Computed values

| Formula | System | Functional | Remark | Intrinsic coercive field from max. dE/dP along the path, forward switching [MV/cm] | Ideal coercive field from the steepest point of the switching energy profile, backward [MV/cm] |
|---|---|---|---|---|---|
| o-HfO2 (Pca2₁, polar) | (011)-oriented film under -3% epitaxial (biaxial) strain, coherent polarization switching through the tetragonal phase | PBEsol | the same calculation in r2SCAN+rVV10 missed its lab check; real films switch at far lower fields | 17.3 | 17.0 |